Simulation summary

Crystal; Symmetry; Case; Theory; Remark; Result
Al4 As7 Ga4 N1; No. 160; -; PET-OMat-S (machine-learned potential); -; B_0 66 GPa
InGaSe2; Cc; -; PBEsol; -; electron effective mass 0.21 m0
rock-salt aluminum arsenide; -; -; SCAN; -; "DOS near E_F (about ±0.2 eV) 0.366 states/eV per atom; ⟨v_F⟩ 7.660 10⁵ m/s; total energy per atom referenced to the zinc-blende (B3) structure 358.5 meV/atom"
Ag1 Au1 Hf8 Rh2; No. 139; -; PBEsol; -; B_0 147 GPa
TiAsPO6F2; P3m1; -; SevenNet-l3i5+D3(BJ) (machine-learned potential); -; enthalpy of formation -2.22 eV/atom
Gd3GaC; Pm-3m; -; optPBE-vdW; -; magnetic moment per atom 4.24 μ_B/atom
LuTlS2; R-3m; -; HSE06; -; theoretical energy band gap 1.78 eV
Mo2 Si1; No. 129; at the lattice parameters of Ti2Si; LDA; -; DOS near E_F (about ±0.2 eV) 0.716 states/eV per atom
Cd4 Mg2 S3 Se3; No. 156; -; PBEsol; -; enthalpy of formation -0.84 eV/atom
ZnZr2N; R-3m; -; PET-OMat-S (machine-learned potential); -; "elastic modulus C44 73.67 GPa; Poisson's ratio (Hill) 0.246; polycrystalline longitudinal sound velocity 5.642 km/s; aggregate shear-wave velocity V_S 3.275 km/s; Debye temperature derived from elastic moduli 427.0 K"
Cr4 Nb1 Sc1; No. 216; -; LDA; -; volume 13.4 Å³ per atom
Mg2Zn3O5; Imm2; -; r2SCAN; -; "minimum optical phonon frequency ω_min at the Γ point (imaginary modes negative) 84.45 cm⁻¹; κ_l,avg (300 K) 26.33 W/mK; κ_l,avg (300 K, no isotope scattering) 28.05 W/mK"
Au2 Cu1 Si1 Te4; No. 82; -; r2SCAN+D3(BJ)-ATM+SOC; doubtful: it includes the strain energy of another functional's geometry; enthalpy of formation -0.04 eV/atom
Fe1 Rh2 Zr3; No. 123; -; SevenNet-0 (machine-learned potential); doubtful: it relaxed to a cell whose proportions differ from the given one's by over 8%; minimum optical phonon frequency ω_min at the Γ point (imaginary modes negative) 56.61 cm⁻¹
SrZrF6 (strontium hexafluorozirconate); No. 149; -; rev-vdW-DF2; -; enthalpy of formation -3.86 eV/atom
As2 Ca2 Sr1; No. 164; (0001) plane strained biaxially by +2.4%; r2SCAN; -; "minimum optical phonon frequency ω_min at the Γ point (imaginary modes negative) 97.07 cm⁻¹; average ε_∞ 6.550; polarization-averaged long-wavelength refractive index 2.559; optical birefringence (extraordinary minus ordinary) 0.090"